DFT results

At the PBEsol level, cubic Y2CuIn (Fm-3m) shows a C44 of 38.14 GPa, a ν (Hill average) of 0.313, a polycrystalline longitudinal sound velocity of 4.145 km/s, a vt (polycrystal) of 2.162 km/s and a Debye temperature from elastic wave velocities of 252.2 K.